Calculated properties

Sn₂IrLa₃ in Pnma, #62 / DFT (r2SCAN) / plasma energy: 0.95 eV / Fermi-surface rms average of v_F: 2.35 ×10⁵ m/s / ρλ: 138 ×10⁻¹⁶ Ω m² / minimum plasma frequency: 0.57 eV / max. plasma freq.: 1.33 eV / resistivity–mean free path product along the best axis: 79.7 ×10⁻¹⁶ Ω m²
Rh₂Mg₂B in Cmmm, #65 / DFT (r2SCAN) / plasma energy: 4.25 eV / Fermi-surface rms average of v_F: 7.06 ×10⁵ m/s / ρλ: 20.2 ×10⁻¹⁶ Ω m² / minimum plasma frequency: 3.29 eV / max. plasma freq.: 5.00 eV / resistivity–mean free path product along the best axis: 16.1 ×10⁻¹⁶ Ω m²
Au₂RuLa₈ in C2/m, #12 / DFT (r2SCAN) / plasma energy: 2.35 eV / Fermi-surface rms average of v_F: 2.66 ×10⁵ m/s / ρλ: 26.0 ×10⁻¹⁶ Ω m² / minimum plasma frequency: 1.83 eV / max. plasma freq.: 2.61 eV / resistivity–mean free path product along the best axis: 20.6 ×10⁻¹⁶ Ω m²
Sr2Rh4CuSn3 in P-4m2 / DFT (r2SCAN) / plasma energy: 3.30 eV / Fermi-surface rms average of v_F: 4.66 ×10⁵ m/s / ρλ: 21.6 ×10⁻¹⁶ Ω m² / minimum plasma frequency: 2.58 eV / max. plasma freq.: 3.60 eV / resistivity–mean free path product along the best axis: 18.3 ×10⁻¹⁶ Ω m²